Compound	Case	Functional	Vacuum level offset between the modified and unmodified surfaces (modified minus unmodified), referenced to the bulk-like region of the slab [eV]
GaN(10-10), with one OH on each top Ga and one H on each top N, after replacing 1.0 OH per nm² by Br	0.99 nm² cell	HSE06//r2SCAN+rVV10	0.27
initially adsorbate-free monoclinic ZrO2(001) (restructured, HF uptake of 0.9 molecules nm⁻²)	1.07 nm² supercell	RPBE//r2SCAN+rVV10	-0.38